First-principles data

According to r²SCAN, the 197Au Mössbauer spectrum of Y5Pd4Au (space group P4/mmm, no. 123) has a quadrupole splitting (QS) at the Au site of -0.06 mm/s, a gold electric field gradient (Vzz) of -0.59 ×10²¹ V/m² and a quadrupole asymmetry parameter for gold of 0.00.